DFT results

compound, symmetry, theory, net magnetic moment μ [μ_B/atom]
orthorhombic Ca5Mg4V6O24, Fddd, HSE06, 0.00
Hf2NbC3, P63mc, r2SCAN, 0.00